DFT results

## TiAg3Zn12 in P4/mmm, Al substituting for Zn (site 2 of 5), 8.33% Al
r²SCAN results
lattice constant a: 3.972 Å
lattice constant c: 15.12 Å
mean distance from the doped site to its 12 nearest neighbours: 2.784 Å
change in volume per atom: 0.848 %